Calculated properties

We ran DFT (PBEsol) on TaRh2Al [P4/mmm] and found that its density of states within about 0.2 eV of the Fermi level is 0.504 states/eV per atom and its mean Fermi velocity is 5.901 10⁵ m/s.
We ran HSE06+D3(BJ) on Ti2ZrS3Se3 [P3m1] (2 GPa) and found that its density of states within about 0.2 eV of the Fermi level is 0.109 states/eV per atom.
When PtSiP2 [P-4m2] is calculated with DFT (PBEsol), the density of states within about 0.2 eV of the Fermi level is 0.272 states/eV per atom, the mean Fermi velocity is 6.146 10⁵ m/s, the shear modulus (Hill average) is 39.62 GPa, the Young's modulus (Hill average) is 107.5 GPa, the elastic constant C11 is 161.2 GPa and the elastic constant C12 is 80.31 GPa.
We ran DFT (r2SCAN) on CaMgAu2Sn [I-4m2] (on the lattice of SrMgAu2Sn) and found that its density of states within about 0.2 eV of the Fermi level is 0.500 states/eV per atom.